- CaCu3PdZn2 [#42], +1.6% biaxial strain in the (001) plane, other dimensions held: DFT-r2SCAN calculated band gap 0.00 eV
- NbCuNi [Pma2]: DFT (LDA) (remark: doubtful: it includes the strain energy of another functional's geometry) formation energy -0.04 eV per atom
- MnNbO3 [#167], spins alternating (0001) planes: DFT-HSE06 total magnetic moment per atom 0.00 μ_B/atom
- MoNi8 [I4/mmm]: PET-OMat-S (machine-learned potential) wavenumber of the lowest-lying optical phonon at the Brillouin zone centre (negative if imaginary) 167.5 cm⁻¹
- Au3TeO3F3 [R3]: r2SCAN-L formation energy -0.66 eV per atom
- Ga2GeO5 [#58], at 5 GPa: DFT-r2SCAN cell volume per atom 11.9 A^3/atom
- PdPt3Sn2Y2 [#156]: PET-OMAD-S (machine-learned potential) K_0 130 GPa
- Co2CrNi9 [#123]: DFT (LDA) cell volume per atom 10.1 A^3/atom